Simulation summary

We ran r²SCAN on one helium atom introduced into the amorphous TaN structure (in one cell, at the highest saddle of the easiest endless path, with nearby atoms Ta 1.81, Ta 2.00, N 2.08 Å away, without zero-point energy) (remark: not checked against measurements; for H in metallic glasses such barriers are mostly above the measured ones; a learned potential made the glass) and found that its permeation activation energy E_perm per helium atom, from the gas phase is 3.62 eV and its diffusion barrier is 2.73 eV.

We ran PBEsol on rescaled r²SCAN geometries on one carbon atom introduced into the amorphous Ta4N structure (mean over cells, without zero-point energy) (remark: not checked against measurements; a cell of the glass isn't fully settled; the settled glass's own saddles weren't calculated, which makes the barrier unsure; for H in metallic glasses such barriers are mostly above the measured ones; a learned potential made the glass) and found that its activation energy for permeation per atom, referenced to carbon in diamond is 0.90 eV.

When one bromine atom introduced into the amorphous Ti37Al27C36 structure (mean over cells, without zero-point energy) is calculated with RPBE on rescaled r²SCAN geometries (remark: not checked against measurements; the chain of hops may not join up in DFT; for H in metallic glasses such barriers are mostly above the measured ones; a learned potential made the glass), the E_a for permeation from Br2(g) per atom is 3.42 eV.

We ran r²SCAN on an extra H atom in amorphous W2C (in one cell, at the highest saddle of the easiest endless path, with nearby atoms W 1.75, W 1.84, W 2.12 Å away, without zero-point energy) (remark: not checked against measurements; for H in metallic glasses such barriers are mostly above the measured ones; a learned potential made the glass) and found that its E_a for permeation from H2(g) per atom is 0.83 eV and its diffusion barrier is 0.81 eV.